Formula	Space group	Method	Formation enthalpy [eV atom⁻¹]
monoclinic Ir2O6W	P2/c, No. 13	B3LYP	-1.4